We ran HSE06 on Co2Ta11Se8 in Pnnm and found that its calculated electronic band gap is 0.00 eV. We ran HSE06 on GeLa2O2S3 in Pnma and found that its calculated electronic band gap is 3.50 eV. When BaLa2S5Zn in I4/mcm is calculated with r2SCAN, the bulk/shear modulus ratio is 1.80, the v_l is 4.75 km/s, the transverse sound velocity is 2.68 km/s, the v_m is 2.98 km/s, the T_Debye is 307 K and the κ_ph,min is 0.67 W/m·K. When Li3MnO6Pt in C2 is calculated with r2SCAN, the calculated electronic band gap is 0.00 eV. We ran r2SCAN on AlSn3Ti2 in Amm2 and found that its Fermi-level DOS projected onto Ti 3d orbitals (per eV per Ti atom) is 0.86, its Fermi-level DOS projected onto Al 3p orbitals (per eV per Al atom) is 0.14, its Fermi-level DOS projected onto Sn 5s orbitals (per eV per Sn atom) is 0.014 and its Fermi-level DOS projected onto Sn 5p orbitals (per eV per Sn atom) is 0.092. We ran r2SCAN on NiCuZn2 in Cmmm and found that its density of states at the Fermi level is 0.42 per eV per atom. We ran r2SCAN on LaMgP2Pd2 in P-3m1 and found that its absorptive part ε_2 of the interband dielectric function averaged from 800 to 2500 nm is 21. We ran r2SCAN+rVV10 on CuK2MnSe4 in Fddd and found that its avg. Bader charge (K) is 0.82 e, its avg. Bader charge (Cu) is 0.43 e, its avg. Bader charge (Mn) is 0.97 e and its avg. Bader charge (Se) is -0.76 e. When NiSe3Si in C2/m is calculated with r2SCAN+rVV10, the electron effective mass m_e* along the b direction is 0.40 mₑ, the effective electron mass at 9° to the ab-plane normal is 0.48 mₑ and the effective mass of electrons at an angle of 9° to the crystallographic a axis is 2.0 mₑ. We ran r2SCAN+rVV10 on Dy6FeTe2 in P-62m and found that its real part of the relative permittivity at 633 nm is 1.7 and its dielectric loss factor ε″ at 633 nm wavelength is 14. When La2Se3 in R-3c is calculated with r2SCAN+rVV10, the n-type DOS effective mass is 4.6 mₑ, the effective density of states at the conduction band edge at 300 K is 2.5e+20 cm^-3, the gap to the next-higher conduction band is 0.00 eV, the hole effective mass m_h* is 2.7 mₑ, the valence-band density-of-states effective mass is 8.7 mₑ and the N_v at 300 K is 6.4e+20 cm^-3. When MoSe4Br in P-1 is calculated with r2SCAN+rVV10, the average Bader volume of Mo is 13.0 Å^3, the average Bader volume of Se is 26.4 Å^3 and the average Bader volume of Br is 33.8 Å^3.